First-principles data

tetragonal (P42/nmc) Hf0.5Zr0.5O2 with In on 18.8% of the cation sites and compensating vacancies on 4.69% of the O sites, stress-free, one quasi-random Hf13Zr13In6O61 cell; r2SCAN+rVV10 (remark: the tetragonal cell is distorted, and is tetragonal only on average; nearer to cubic than to tetragonal); cell volume per cation: 33.35 Å3
Y-doped layered hexagonal Al$_{0.75}$Sc$_{0.25}$N (8.33% of cation sites, layers held flat), lattice-matched in plane to wurtzite (0001), biaxially strained by -1%, one SQS supercell (Al$_{32}$Sc$_{12}$Y$_{4}$N$_{48}$); r2SCAN+rVV10; cell volume per cation: 21.16 Å3; c/a: 1.422; mean of the two in-plane normal stresses (positive in tension): -30.5 GPa
zinc blende AlN with Mg on 33.3% of the cation sites and V on 16.7% of the cation sites, stress-free, one quasi-random Al24Mg16V8N48 cell; r2SCAN+rVV10; cell volume per cation: 22.57 Å3
wurtzite AlN with Sc on 8.33% of the cation sites, (0001) film at -3% biaxial strain, one quasi-random Al44Sc4N48 cell; r2SCAN+rVV10; cell volume per cation: 20.46 Å3; c/a: 1.669; ⟨u⟩: 0.3746; mean of the two in-plane normal stresses (positive in tension): -14.8 GPa
polar orthorhombic (Pca21) HfO2 with Ca on 3.12% of the cation sites and compensating vacancies on 1.56% of the O sites, clamped to the polar phase's (111) plane at +3% biaxial strain, in its own lowest orientation, one quasi-random Hf31CaO63 cell; r2SCAN+rVV10; cell volume per cation: 34.37 Å3; mean of the two in-plane normal stresses (positive in tension): 8.9 GPa
polar orthorhombic (Pca21) Hf0.5Zr0.5O2 with In on 12.5% of the cation sites and Nb on 12.5% of the cation sites, stress-free, one quasi-random Hf12Zr12In4Nb4O64 cell, uniform polarization reversal with the polar and spacer layers swapping roles; r2SCAN+rVV10 (remark: another path to the same state is lower); V/N$_{cation}$ at the transition state: 35.37 Å3; calculated energy band gap (at the transition state): 3.87 eV
Mg-doped wurtzite GaN with 6.25% cation substitution and compensating N vacancies on 2.08% of N sites, fully relaxed Ga$_{45}$Mg$_{3}$N$_{47}$ supercell, one special quasi-random structure; r2SCAN+rVV10; cell volume per cation: 22.95 Å3; c/a: 1.623; ⟨u⟩: 0.3769
aluminum-doped Hf$_{0.5}$Zr$_{0.5}$O$_{2}$ in the polar Pca2_1 phase, Al on 6.25% of cation sites with compensating V_O on 1.56% of O sites, unstressed, a single quasi-random Hf$_{15}$Zr$_{15}$Al$_{2}$O$_{63}$ supercell, uniform P reversal in which polar and spacer layers trade places; r2SCAN+rVV10; V/N$_{cation}$ at the transition state: 33.32 Å3; calculated energy band gap (at the transition state): 4.15 eV